{"compound": "RhAl", "space_group": "Pm3̄m", "system": "substitutional Sb impurity at the Rh site, rich limits set by the pure elements or spontaneous vacancies, ignoring other compounds", "method": "RPBE on r²SCAN geometries", "remark": "not checked against measurements; may not be converged with the cell's size", "solution energy (Rh-rich, Sb from bulk Sb) [eV]": 4.88, "solution energy (Al-rich, Sb from bulk Sb) [eV]": 3.29}
{"compound": "one extra Mn atom in 7% F fluorosilicate glass (SiOF)", "system": "charge +2, Fermi level at mid-gap, mean over cells' lowest sites", "method": "r²SCAN+rVV10 on r²SCAN geometries", "remark": "not checked against measurements; the glass is a bond-switching model", "solution energy (against bulk Mn) [eV]": 1.93, "solution energy (against a free Mn atom) [eV]": -1.53}
{"compound": "anatase TiO₂", "system": "substitutional N impurity at the O site, net spin 1 μB at charge +2 and 0 μB at charge +1, in a metastable form at charge +1", "method": "HSE06", "remark": "one charge is never the lowest (negative U); it has rearranged away from the named sites; a lower electronic state was found; one vibration describes it poorly; the host also self-traps holes; such barriers missed their lab check, and real ones can be far lower", "classical capture barrier from the configuration-coordinate curves (hole capture at charge +1) [eV]": 0.76, "Marcus capture barrier (hole capture at charge +1) [eV]": 0.45}
{"compound": "amorphous InGaZnO_x (In/Ga/Zn molar ratio 2/3/1)", "system": "O atom (neighbours Ga at 1.88 Å (which has 5 O), Ga at 1.89 Å (4 O), In at 2.09 Å (6 O), Zn at 2.27 Å (5 O)), defect-free, quenched sample 8, 1 eV broadening, energy scale calibrated to ZnO's measured peak", "method": "r²SCAN with a full core hole", "remark": "such values missed their lab check; a learned potential made the glass", "onset of the O K-edge absorption (where the cross-section reaches 0.25 Mb) [eV]": 532.50, "centroid of the O K-edge absorption (over 528 to 548 eV) [eV]": 538.97, "peak energy of the O K-edge absorption (1st of 3 peaks) [eV]": 534.8, "peak energy of the O K-edge absorption (2nd of 3 peaks) [eV]": 539.0, "peak energy of the O K-edge absorption (3rd of 3 peaks) [eV]": 543.9}